DFT results

tetragonal CaCu2Pd4 (I4/mmm) by r2SCAN → rigidity modulus 31.7 GPa, Young's modulus of elasticity 87.8 GPa, Poisson's ratio 0.39, volumetric mass density 8.89 g cm⁻³, hydrostatic bulk modulus 128 GPa, elastic anisotropy index Aᵁ 1.3